hybrid DFT (HSE06) gives ZrHf5Mg3N3 (Cm, No. 8) (remark: doubtful) an energy of mixing from MgZr2N and MgHf2N in the C2/m structure of -1.459 meV/atom.